{"formula": "near-interface O vacancy with added NH, for a-HfO2 on a-SiO2", "case": "0.3 Å into the amorphous HfO2 from interface 1", "xc": "HSE06", "remark": "one site in one model", "total spin magnetization in charge state 0 [μ_B]": 0.00}
{"formula": "N_O-F complex near the a-SiO2/a-InGaZnO4 interface", "case": "3.0 Å into the amorphous InGaZnO4 from interface 1", "xc": "HSE06", "remark": "one site in one model; its depth differs with its charge", "total spin magnetization in charge state +5 [μ_B]": 1, "Hirshfeld spin population of the most spin-polarized atom, N, charge state +5 [μ_B]": 0.38}
{"formula": "arsenic vacancy with added hydrogen near the interface of pseudomorphic In0.5Ga0.5As on InP(001)", "case": "0.8 Å into the In0.5Ga0.5As from interface 1", "xc": "HSE06", "remark": "one site in one model", "total spin magnetization in charge state +1 [μ_B]": 1, "shortest bond distance from the H atom, to a neighbouring Ga, charge state +1 [Å]": 1.601, "atomic charge of H in the intrinsic atomic orbital basis, charge state +1 [e]": -0.13, "Hirshfeld spin population of the most spin-polarized atom, In, charge state +1 [μ_B]": 0.23}